DFT results

[DFT (LDA)] polar orthorhombic (Pca21) ZrO2 with Lu on 6.25% of the cation sites and compensating vacancies on 1.56% of the O sites, (111)-oriented film, ε = -2% (biaxial), one Zr30Lu2O63 special quasirandom structure, monodomain, x1 along the long cell axis, x3 along P referenced to fluorite (remark: not checked against measurements): second-order elastic constant C11 = 416 GPa, second-order elastic constant C22 = 395 GPa, second-order elastic constant C33 = 375 GPa, second-order elastic constant C23 = 141 GPa, second-order elastic constant C13 = 155 GPa, second-order elastic constant C12 = 193 GPa
[DFT (r2SCAN)] wz-AlN, (0001) film, -1% biaxial strain, single-domain (remark: not checked against measurements): second-order elastic constant C11 = 427 GPa, second-order elastic constant C12 = 153 GPa, second-order elastic constant C13 = 106 GPa, second-order elastic constant C33 = 413 GPa, second-order elastic constant C44 = 119 GPa
[DFT (LDA)] Li-doped wurtzite Zn0.67Mg0.33O with 8.33% cation substitution and compensating O vacancies on 4.17% of O sites, zero stress, one Zn28Mg16Li4O46 special quasirandom structure (SQS), single-domain (remark: not checked against measurements): second-order elastic constant C11 = 181 GPa, second-order elastic constant C12 = 108 GPa, second-order elastic constant C13 = 96 GPa, second-order elastic constant C33 = 170 GPa, second-order elastic constant C44 = 38 GPa
[hybrid DFT (HSE06)] wurtzite AlN with Li on 8.33% of the cation sites and Ti on 16.7% of the cation sites, stress-free, one quasi-random Al36Ti8Li4N48 cell, single domain (remark: not checked against measurements): second-order elastic constant C11 = 335 GPa, second-order elastic constant C12 = 134 GPa, second-order elastic constant C13 = 116 GPa, second-order elastic constant C33 = 259 GPa, second-order elastic constant C44 = 105 GPa
[DFT-PBEsol] vacancy-compensated, anion-doped Pca2₁ ZrO2 with N on 3.12% of anion sites and 1.56% of O sites empty, epitaxial (001) film, +2% in-plane biaxial strain, Zr32O61N2 supercell, single domain, 1 = long axis, 3 = direction of P with fluorite as reference (remark: not checked against measurements): second-order elastic constant C11 = 267 GPa, second-order elastic constant C22 = 347 GPa, second-order elastic constant C33 = 341 GPa, second-order elastic constant C23 = 111 GPa, second-order elastic constant C13 = 82 GPa, second-order elastic constant C12 = 86 GPa
[DFT (r2SCAN)] ZrO2:(Sc,Nb) in the polar Pca2₁ phase, on 12.5% and 12.5% of cation sites respectively, fully relaxed, one Zr24Sc4Nb4O64 special quasirandom structure (SQS), single-domain, x_1 along the long axis and x_3 along P, with P referenced to fluorite (remark: not checked against measurements): second-order elastic constant C11 = 306 GPa, second-order elastic constant C22 = 369 GPa, second-order elastic constant C33 = 367 GPa, second-order elastic constant C23 = 116 GPa, second-order elastic constant C13 = 81 GPa, second-order elastic constant C12 = 111 GPa
[DFT-PBEsol] wurtzite AlN with In on 33.3% of the cation sites, (0001) film at -1% biaxial strain, one quasi-random Al32In16N48 cell, single domain (remark: not checked against measurements): second-order elastic constant C11 = 320 GPa, second-order elastic constant C12 = 136 GPa, second-order elastic constant C13 = 104 GPa, second-order elastic constant C33 = 336 GPa, second-order elastic constant C44 = 79 GPa
[DFT (LDA)] wurtzite GaN with Mg on 2.08% of the cation sites and O on 2.08% of the anion sites, stress-free, one quasi-random Ga47MgN47O cell, single domain (remark: not checked against measurements): second-order elastic constant C11 = 360 GPa, second-order elastic constant C12 = 137 GPa, second-order elastic constant C13 = 101 GPa, second-order elastic constant C33 = 399 GPa, second-order elastic constant C44 = 94 GPa
[DFT-PBEsol] wurtzite AlN with Zn on 16.7% of the cation sites and Si on 16.7% of the cation sites, stress-free, one quasi-random Al32Zn8Si8N48 cell, single domain (remark: not checked against measurements): second-order elastic constant C11 = 360 GPa, second-order elastic constant C12 = 133 GPa, second-order elastic constant C13 = 106 GPa, second-order elastic constant C33 = 362 GPa, second-order elastic constant C44 = 100 GPa
[hybrid DFT (HSE06)] HfO2:(Al,V) in the polar Pca2₁ phase, on 3.12% and 3.12% of cation sites respectively, fully relaxed, one Hf30AlVO64 special quasirandom structure (SQS), single-domain, x_1 along the long axis and x_3 along P, with P referenced to fluorite (remark: not checked against measurements): second-order elastic constant C11 = 281 GPa, second-order elastic constant C22 = 395 GPa, second-order elastic constant C33 = 395 GPa, second-order elastic constant C23 = 126 GPa, second-order elastic constant C13 = 76 GPa, second-order elastic constant C12 = 111 GPa
[DFT (r2SCAN)] polar orthorhombic (Pca21) ZrO2 with Mg on 3.12% of the cation sites and compensating vacancies on 1.56% of the O sites, (111)-oriented film, ε = -2% (biaxial), one Zr31MgO63 special quasirandom structure, monodomain, x1 along the long cell axis, x3 along P referenced to fluorite (remark: not checked against measurements): second-order elastic constant C11 = 387 GPa, second-order elastic constant C22 = 390 GPa, second-order elastic constant C33 = 381 GPa, second-order elastic constant C23 = 132 GPa, second-order elastic constant C13 = 122 GPa, second-order elastic constant C12 = 158 GPa
[DFT-PBEsol] wurtzite GaN doped with 25% Sc on the cation sites, (0001) film, -3% biaxial strain, one Ga36Sc12N48 SQS, single-domain (remark: not checked against measurements): second-order elastic constant C11 = 315 GPa, second-order elastic constant C12 = 162 GPa, second-order elastic constant C13 = 128 GPa, second-order elastic constant C33 = 325 GPa, second-order elastic constant C44 = 62 GPa
[r2SCAN+rVV10] strontium- and germanium-codoped wurtzite GaN, with 25% and 25% of cation sites occupied, respectively, zero stress, one Ga24Sr12Ge12N48 special quasirandom structure (SQS), single-domain (remark: not checked against measurements; the gap is narrow, which makes responses unsure): second-order elastic constant C11 = 201 GPa, second-order elastic constant C12 = 105 GPa, second-order elastic constant C13 = 85 GPa, second-order elastic constant C33 = 227 GPa, second-order elastic constant C44 = 57 GPa
[DFT (LDA)] wurtzite AlN with Ca on 16.7% of the cation sites and Si on 16.7% of the cation sites, (0001) film at +1% biaxial strain, one quasi-random Al32Ca8Si8N48 cell, single domain (remark: not checked against measurements): second-order elastic constant C11 = 295 GPa, second-order elastic constant C12 = 123 GPa, second-order elastic constant C13 = 106 GPa, second-order elastic constant C33 = 274 GPa, second-order elastic constant C44 = 93 GPa
[DFT (LDA)] wurtzite AlN with B on 16.7% of the cation sites, stress-free, one quasi-random Al40B8N48 cell, single domain (remark: not checked against measurements): second-order elastic constant C11 = 431 GPa, second-order elastic constant C12 = 152 GPa, second-order elastic constant C13 = 124 GPa, second-order elastic constant C33 = 399 GPa, second-order elastic constant C44 = 128 GPa
[DFT (r2SCAN)] ZrO2:(Sc,V) in the polar Pca2₁ phase, on 6.25% and 6.25% of cation sites respectively, fully relaxed, one Zr28Sc2V2O64 special quasirandom structure (SQS), single-domain, x_1 along the long axis and x_3 along P, with P referenced to fluorite (remark: not checked against measurements): second-order elastic constant C11 = 262 GPa, second-order elastic constant C22 = 358 GPa, second-order elastic constant C33 = 369 GPa, second-order elastic constant C23 = 125 GPa, second-order elastic constant C13 = 80 GPa, second-order elastic constant C12 = 104 GPa
[r2SCAN+rVV10] wurtzite GaN with B on 2.08% of the cation sites, stress-free, one quasi-random Ga47BN48 cell, single domain (remark: not checked against measurements): second-order elastic constant C11 = 369 GPa, second-order elastic constant C12 = 137 GPa, second-order elastic constant C13 = 99 GPa, second-order elastic constant C33 = 409 GPa, second-order elastic constant C44 = 99 GPa
[r2SCAN+rVV10] Si-substituted Pca2₁ Hf0.5Zr0.5O2, 6.25% of cation sites, (111)-oriented film, ε = 0% (biaxial), one Hf15Zr15Si2O64 special quasirandom structure, monodomain, x1 along the long cell axis, x3 along P referenced to fluorite (remark: not checked against measurements): second-order elastic constant C11 = 313 GPa, second-order elastic constant C22 = 381 GPa, second-order elastic constant C33 = 386 GPa, second-order elastic constant C23 = 131 GPa, second-order elastic constant C13 = 97 GPa, second-order elastic constant C12 = 121 GPa
[DFT-PBEsol] polar orthorhombic (Pca21) ZrO2 with Ca on 3.12% of the cation sites and compensating vacancies on 1.56% of the O sites, (001)-oriented film, ε = +2% (biaxial), one Zr31CaO63 special quasirandom structure, monodomain, x1 along the long cell axis, x3 along P referenced to fluorite (remark: not checked against measurements): second-order elastic constant C11 = 247 GPa, second-order elastic constant C22 = 336 GPa, second-order elastic constant C33 = 326 GPa, second-order elastic constant C23 = 105 GPa, second-order elastic constant C13 = 77 GPa, second-order elastic constant C12 = 78 GPa
[DFT-PBEsol] polar orthorhombic (Pca21) ZrO2 with Sc on 6.25% of the cation sites and compensating vacancies on 1.56% of the O sites, (001)-oriented film, ε = +3% (biaxial), one Zr30Sc2O63 special quasirandom structure, monodomain, x1 along the long cell axis, x3 along P referenced to fluorite (remark: not checked against measurements): second-order elastic constant C11 = 162 GPa, second-order elastic constant C22 = 314 GPa, second-order elastic constant C33 = 313 GPa, second-order elastic constant C23 = 94 GPa, second-order elastic constant C13 = 49 GPa, second-order elastic constant C12 = 30 GPa
[DFT-PBEsol] polar orthorhombic ZrO2 (space group Pca2_1) with 12.5% of the cations replaced by Ga and 6.25% of the anions replaced by F, fully relaxed, one Zr28Ga4O60F4 special quasirandom structure (SQS), single-domain, x_1 along the long axis and x_3 along P, with P referenced to fluorite (remark: not checked against measurements): second-order elastic constant C11 = 287 GPa, second-order elastic constant C22 = 340 GPa, second-order elastic constant C33 = 353 GPa, second-order elastic constant C23 = 123 GPa, second-order elastic constant C13 = 89 GPa, second-order elastic constant C12 = 109 GPa
[DFT-PBEsol] magnesium- and hafnium-codoped wurtzite AlN, with 16.7% and 16.7% of cation sites occupied, respectively, (0001) film, -3% biaxial strain, one Al32Mg8Hf8N48 SQS, single-domain (remark: not checked against measurements): second-order elastic constant C11 = 319 GPa, second-order elastic constant C12 = 158 GPa, second-order elastic constant C13 = 122 GPa, second-order elastic constant C33 = 288 GPa, second-order elastic constant C44 = 72 GPa
[DFT (LDA)] polar orthorhombic (Pca21) Hf0.5Zr0.5O2 with Sr on 6.25% of the cation sites and compensating vacancies on 3.12% of the O sites, (111)-oriented film, ε = +2% (biaxial), one Hf15Zr15Sr2O62 special quasirandom structure, monodomain, x1 along the long cell axis, x3 along P referenced to fluorite (remark: not checked against measurements): second-order elastic constant C11 = 289 GPa, second-order elastic constant C22 = 350 GPa, second-order elastic constant C33 = 360 GPa, second-order elastic constant C23 = 117 GPa, second-order elastic constant C13 = 108 GPa, second-order elastic constant C12 = 129 GPa
[hybrid DFT (HSE06)] wurtzite Al0.83Sc0.17N doped with 4.17% In on the cation sites, zero stress, one Al38Sc8In2N48 special quasirandom structure (SQS), single-domain (remark: not checked against measurements): second-order elastic constant C11 = 344 GPa, second-order elastic constant C12 = 143 GPa, second-order elastic constant C13 = 124 GPa, second-order elastic constant C33 = 288 GPa, second-order elastic constant C44 = 106 GPa
[DFT (r2SCAN)] Ce-substituted Pca2₁ ZrO2, 12.5% of cation sites, (111)-oriented film, ε = +2% (biaxial), one Zr28Ce4O64 special quasirandom structure, monodomain, x1 along the long cell axis, x3 along P referenced to fluorite (remark: not checked against measurements): second-order elastic constant C11 = 241 GPa, second-order elastic constant C22 = 352 GPa, second-order elastic constant C33 = 354 GPa, second-order elastic constant C23 = 115 GPa, second-order elastic constant C13 = 67 GPa, second-order elastic constant C12 = 87 GPa
[r2SCAN+rVV10] polar orthorhombic (Pca21) Hf0.5Zr0.5O2 with Sc on 6.25% of the cation sites and compensating vacancies on 1.56% of the O sites, (111) film at -3% biaxial strain, one quasi-random Hf15Zr15Sc2O63 cell, single domain, axis 1 the long one and 3 along the polarization as counted from fluorite (remark: not checked against measurements): second-order elastic constant C11 = 434 GPa, second-order elastic constant C22 = 414 GPa, second-order elastic constant C33 = 399 GPa, second-order elastic constant C23 = 144 GPa, second-order elastic constant C13 = 152 GPa, second-order elastic constant C12 = 196 GPa
[hybrid DFT (HSE06)] wurtzite GaN with Zn on 8.33% of the cation sites and Sn on 8.33% of the cation sites, stress-free, one quasi-random Ga40Zn4Sn4N48 cell, single domain (remark: not checked against measurements): second-order elastic constant C11 = 343 GPa, second-order elastic constant C12 = 129 GPa, second-order elastic constant C13 = 96 GPa, second-order elastic constant C33 = 363 GPa, second-order elastic constant C44 = 92 GPa
[hybrid DFT (HSE06)] Ce-substituted Pca2₁ HfO2, 18.8% of cation sites, fully relaxed, one Hf26Ce6O64 special quasirandom structure (SQS), single-domain, x_1 along the long axis and x_3 along P, with P referenced to fluorite (remark: not checked against measurements): second-order elastic constant C11 = 332 GPa, second-order elastic constant C22 = 405 GPa, second-order elastic constant C33 = 399 GPa, second-order elastic constant C23 = 141 GPa, second-order elastic constant C13 = 108 GPa, second-order elastic constant C12 = 139 GPa
[DFT-PBEsol] wurtzite AlN with In on 16.7% of the cation sites, with the dopants filling whole columns along c, stress-free, Al40In8N48 cell, single domain (remark: not checked against measurements): second-order elastic constant C11 = 342 GPa, second-order elastic constant C12 = 131 GPa, second-order elastic constant C13 = 103 GPa, second-order elastic constant C33 = 337 GPa, second-order elastic constant C44 = 96 GPa
[DFT-PBEsol] wurtzite Al0.67Sc0.33N doped with 16.7% Ga on the cation sites, (0001) film, +1% biaxial strain, one Al24Sc16Ga8N48 SQS, single-domain (remark: not checked against measurements): second-order elastic constant C11 = 283 GPa, second-order elastic constant C12 = 141 GPa, second-order elastic constant C13 = 126 GPa, second-order elastic constant C33 = 173 GPa, second-order elastic constant C44 = 97 GPa
[r2SCAN+rVV10] wurtzite ZnS doped with 8.33% Mg on the cation sites, zero stress, one Zn44Mg4S48 special quasirandom structure (SQS), single-domain (remark: not checked against measurements): second-order elastic constant C11 = 125 GPa, second-order elastic constant C12 = 61 GPa, second-order elastic constant C13 = 48 GPa, second-order elastic constant C33 = 148 GPa, second-order elastic constant C44 = 28 GPa
[DFT-PBEsol] 12.5 cat% Al-doped polar orthorhombic HfO2 (Pca21) with charge-compensating vacancies on 3.12% of the oxygen sites and dopants sequentially filling neighboring cation layers perpendicular to the c axis, cell and ions relaxed to zero stress, Hf28Al4O62 cell, single-domain state, 1 along the long axis, 3 along P measured from the fluorite phase (remark: not checked against measurements): second-order elastic constant C11 = 281 GPa, second-order elastic constant C22 = 368 GPa, second-order elastic constant C33 = 367 GPa, second-order elastic constant C23 = 124 GPa, second-order elastic constant C13 = 76 GPa, second-order elastic constant C12 = 115 GPa